According to r2SCAN-D4//ωB97X-D3(BJ), the gas-phase dissociative electron attachment e⁻ + CFClBr → CClBr⁻ + F (remark: not checked against measurements) has a thermochemical threshold E_th(0 K) of 2.46 eV.
According to ωB97M-V//ωB97X-D3(BJ), gaseous RhCp(OH2) (name: aqua(cyclopentadienyl)rhodium) (remark: not checked against measurements) has a vertical ionization energy of 6.15 eV, an adiabatic ionisation energy of 5.84 eV, a vertical electron affinity (VEA) of 0.04 eV, an adiabatic electron affinity (AEA) with the anion as a loose complex of fragments of 0.35 eV and an E(neutral) − E(anion) at the optimised anion geometry (weakly bound fragments) of 0.86 eV.